Calculated properties

tetragonal Ru₂Al₃ intermetallic [I4/mmm], Co_Al, the 4e Al site by PBEsol + defect scattering theory (remark: not checked against measurements; the functionals differ widely) => orientationally averaged specific residual resistivity (dilute limit) 50.6 μΩ cm per at.%
nucleophilic cleavage of the Ge–H bond in GeH(GeH₃)F–H (a cluster model for Ge) by the F⁻ anion in aqueous media, 3 further explicit waters, etchant at 1 mol/L, associative path by PBE0-D3(BJ)/SMD//B3LYP-D4 (remark: this method missed its lab check; the change with temperature is unreliable; a lower path may exist; ωB97M-V's barriers for Ge and SiGe are far above those from measured etch rates) => log10 of the Eyring rate constant per bond (s⁻¹) at 80 °C and 1 M etchant -11.6